compound & symmetry & method & remark & magnetic moment [μB per atom] \\
\hline
Ca2LaH7 (calcium lanthanum hydride) & Immm & DFT-r2SCAN & - & 0.00 \\
Zr7Cu2Te2 & Imm2 & DFT-r2SCAN & - & 0.00 \\
Dy2CoTcO6 & P21/c & DFT-r2SCAN & 4f moments left out & 0.00 \\
tetragonal zirconium dihydride & - & DFT-r2SCAN & - & 0.00 \\
Rb2HfZr3O9 (rubidium hafnium zirconium oxide) & R-3m & DFT-r2SCAN & - & 0.00 \\
Sc-Ni-Bi compound Sc5NiBi3 & P6_3/mcm & DFT-r2SCAN & - & 0.21 \\
As1 Au1 Cs1 Se3 & C2/m & r²SCAN+rVV10 & - & 0.00 \\
Li2MgCr2O5 & C2 & r²SCAN+U & - & 0.00 \\